Computed values

1. MgTiZn6 (space group P4/mmm): HSE06 hybrid DFT computed bandgap 0.00 eV